DFT results

## a-SiO2 (4.1 OH/nm²), surface O atom (bonded to Si, and to Si of the adsorbate; 0.4 Å below the adsorbate-free surface's top heavy atom) beside the adsorbed product of the step O-H* + Si2H6 → O-SiH3* + SiH4, coverage 0.69 per nm²
PBEsol ΔSCF on r²SCAN+rVV10 geometries results
remark: its lab check passed, but had no case like this; one small patch, and a learned potential made the glass; the surface is metastable, as it has a lower form; the product may have lower forms
O 1s core-level binding energy (CLBE, from the surface's pre-adsorption vacuum level, aligned to one measured peak): 538.07 eV
O 1s BE shift from the substrate signal: -0.09 eV